PBEsol gives La1 N1 Rh1 Si1 [P4/nmm, tetragonal] (remark: without LO-TO splitting) a top zone-centre optical mode of 777 cm-1.
HSE03 predicts that a freestanding sheet of Ag1 Cr1 P2 S6 [P2/c, monoclinic] (thickness 1 layer) (remark: not the ground state) has a conduction-band effective mass of 1.06 mₑ.
r2SCAN gives Al2 La3 Mg1(110) [P4/mmm, tetragonal] (10.6 Å thick film) an average DOS within approximately ±0.2 eV of the Fermi level of 0.846 states/eV per atom.
r2SCAN predicts that As4 Ca4 Cs1 K1 Rb2 [I4mm, tetragonal] has a cell volume per atom of 35 A^3/atom.
r2SCAN+D3(BJ) predicts that H3CdSI3 [P1] has a conduction-band effective mass of 0.29 mₑ.
r2SCAN+SOC gives substitutional iridium on the indium site (IrIn) in CuAl2-type AgIn2 (1 in every 16 substituted) (remark: doubtful: it includes the strain energy of another functional's geometry) a substitution energy of 0.6 eV.
PBEsol predicts that Al3 Fe4 Si1 [P4/mmm, tetragonal] (remark: without LO-TO splitting) has a top zone-centre optical mode of 375 cm-1.
mBEEF predicts that Cs3 I5 Rb2(100) [C2/m, monoclinic] (15.3 Å thick film) has a CBM depth below vacuum of 1.8 eV.
r2SCAN predicts that Ba1 Pt1 Zn3(010) [Cmc2_1, orthorhombic] (12.0 Å thick film) has a vacuum work function of 2.8 eV.
PBEsol predicts that TaCo2NiSi5 [P3m1] has a C33 of 306.4 GPa, a C44 of 59.70 GPa, an isotropic Poisson ratio (VRH) of 0.325, a polycrystalline P-wave velocity of 6.506 km/s, a polycrystalline shear wave velocity of 3.311 km/s and a Debye temperature derived from elastic moduli of 465.4 K.
r2SCAN+SOC predicts that Ge2 Pd1 Pt3 [Pmc2_1, orthorhombic] (remark: doubtful: it includes the strain energy of another functional's geometry) has a heat of formation of -0.4 eV atom⁻¹.
BEEF-vdW gives a film with its surfaces parallel to the (10-10) planes of Ni3 V1 (thickness of about 8 Å, with substitution of the outermost Ni by Cu) an average DOS within approximately ±0.2 eV of the Fermi level of 0.799 states/eV per atom.
r2SCAN gives PtAlIn3Ga [I212121] an average DOS within approximately ±0.4 eV of the Fermi level of 0.301 states/eV per atom, a Hill-averaged shear modulus GH of 25.12 GPa, an E_Hill of 67.81 GPa, an enthalpy of mixing ΔH_mix from the P4/mmm end members PtAl4Ga and PtIn4Ga of 39.30 meV atom⁻¹, an isotropic Poisson ratio (VRH) of 0.349 and a polycrystalline P-wave velocity of 3.659 km/s.
rVV10 gives Re1 S4 W1 [Pmmn, orthorhombic] a compression modulus of 52 GPa.
LAK predicts that a neutral vacant phosphorus site (VP) in Cu1 I1 Mg1 P1 [Pmm2, orthorhombic] (relative to the pure elements, supercell of 32 atoms) (remark: doubtful: it includes the strain energy of another functional's geometry) has a defect formation enthalpy ΔHf of 1.0 eV.
r2SCAN gives substitutional copper on the nickel site (CuNi) (site 2 of 7) in Ge5 Ni7 Pt1 Si3 [Pm, monoclinic] (1 in every 14 substituted) a substitution energy of 1.1 eV.
PET-OMat-S+D3(BJ) (machine-learned potential) gives Br2 H2 Hf2 S1 Te1 [Pm, monoclinic] an enthalpy of mixing ΔH_mix from the R3m end members HfSHBr and HfTeHBr of 4.550 meV atom⁻¹.
r2SCAN+D3(BJ) gives substitutional tin on the aluminum site (SnAl) (site 1 of 5) in Al5 Ru8 Ti3 [I4mm, tetragonal] (1 in every 10 substituted) an average DOS within approximately ±0.4 eV of the Fermi level of 0.612 states/eV per atom.
LDA predicts that Al1 Cu1 Rh1 Sc1 [F-43m, cubic] has an average DOS within approximately ±0.4 eV of the Fermi level of 0.556 states/eV per atom.
r2SCAN+SOC gives Ag4Cu3 [C2/m] a cell volume per atom of 15 A^3/atom.
WC predicts that the (001) surface of AuSnSb [P213] (10.0 Å film) (remark: doubtful: it includes the strain energy of another functional's geometry) has a surface energy per unit area of 0.6 J/m².
r2SCAN gives neutral hydrogen in an interstitial position (H_i) in S5 Se3 V1 W3 [P3m1, trigonal] (supercell of 36 atoms) an average DOS within approximately ±0.4 eV of the Fermi level of 0.097 states/eV per atom, a spin polarization near the Fermi level of -21.78 %, a total spin moment ms of the cell of 1.745 μB and a maximum local spin moment of 0.501 μB.
optB86b-vdW gives S2 Y1(001) [P2_1/c, monoclinic] (3.9 Å thick film) a CBM depth below vacuum of 3.9 eV.
LDA predicts that a sheet of AsSe2 has a CBM depth below vacuum of 4.4 eV.